orthorhombic MgZnSb4(131) in F222, No. 22 by r²SCAN+rVV10 (remark: may be polar) -> surface energy 0.55 J m⁻²
AgPtRhO4 in Imma, (101) surface by r2SCAN (remark: may be polar) -> surface energy 1.37 J m⁻²
tetragonal ZnPdIn2Te4(110) in I-42m, No. 121 by r2SCAN -> surface energy 0.28 J m⁻²
triclinic Lu4Zr3O12(1-20) in P-1, No. 2 by r²SCAN+rVV10 -> surface energy 1.34 J m⁻²